amorphous indium-gallium oxide (3:1 In:Ga), In atom (neighbours O at 2.14, 2.20, 2.21, 2.33, 2.41 and 2.48 Å; H at 1.84 Å; nearest metal In at 3.33 Å; 1.84 Å from the defect) at interstitial H (charge -1; as H on metal; nearest metals In at 1.8 Å, In at 2.0 Å, Ga at 2.8 Å, In at 3.0 Å and Ga at 3.7 Å)
functional: HSE06 on r2SCAN geometries
remark: such values missed their lab check, which had only other elements; a learned potential made the glass; usually not the lowest form at this charge
¹¹⁵In quadrupole coupling C_Q (eQV_zz/h): 219 MHz
quadrupole asymmetry parameter η: 0.60

amorphous indium-gallium oxide (1:1 In:Ga), In atom (bonded to 5 O and 1 H; to 5 O without the defect; 2.13 Å from the defect) at an O vacancy holding two H (charge 0; as two H on metals; the missing O was bonded to 1 In and 2 Ga; nearest metals Ga at 1.9 Å, Ga at 2.0 Å, In at 2.2 Å, In at 3.2 Å and Ga at 3.2 Å)
functional: LAK on r2SCAN geometries
remark: such values missed their lab check, which had only other elements; a learned potential made the glass
¹¹⁵In quadrupole coupling C_Q (eQV_zz/h): -152 MHz

amorphous 2:1:1 indium-gallium-zinc oxide, In atom (bonded to 7 O; 2.99 Å from the defect) at an O vacancy holding two H (charge +2; as one H on metal and a hydroxyl; the missing O was bonded to 3 In and 1 Zn; nearest metals Zn at 1.8 Å, In at 2.1 Å, In at 2.4 Å, In at 2.4 Å and Ga at 3.8 Å)
functional: HSE06 on r2SCAN geometries
remark: such values missed their lab check, which had only other elements; a learned potential made the glass; the sign means little, as η is near 1
¹¹⁵In quadrupole coupling C_Q (eQV_zz/h): 163 MHz

amorphous 5:1:3 indium-gallium-zinc oxide, In atom (bonded to 5 O; 2.89 Å from the defect) at interstitial H (charge +1; as a hydroxyl; nearest metals Zn at 2.4 Å, In at 2.7 Å, In at 2.9 Å, In at 2.9 Å and In at 2.9 Å)
functional: DFT-r2SCAN
remark: such values missed their lab check, which had only other elements; a learned potential made the glass; includes a lasting rearrangement of the glass
¹¹⁵In quadrupole coupling C_Q (eQV_zz/h): -217 MHz
quadrupole asymmetry parameter η: 0.27